| crystal | symmetry | functional | CB to CB+1 separation ΔE at the CBM k-point [eV] | minimum energy spacing between the highest and second-highest valence bands near the band edge [eV] | m<sub>h</sub>* along the lightest direction [mₑ] | maximum eigenvalue of the hole effective-mass tensor [mₑ] | magnitude of the exchange splitting of the valence band edge [eV] | splitting between the top two valence bands at the VBM [eV] | experimental value |
|---|---|---|---|---|---|---|---|---|---|
| SiC | #173 | r²SCAN | 0.70 | 0.00 | 0.50 | 3.44 | 0.00 | 0.07 | SiC (6H, P63mc): hole mass 1 m_e (p-type, Hall measurements) |
| GaAsO<sub>4</sub> | #13 | r²SCAN+rVV10 | 2.97 | 0.13 | 2.25 | 10.75 | 0.00 | 0.37 | - |
| ScSbO<sub>4</sub> | #30 | r²SCAN+rVV10 | 2.37 | 0.00 | 2.26 | 15.15 | 0.00 | 0.23 | - |